First-principles data

scheelite-type LuVO4 (I41/a), (001) surface | HSE06, as a correction to r²SCAN+rVV10 | HSE06 ionisation potential (IP): 8.47 eV | electron affinity χ calculated with HSE06: 4.29 eV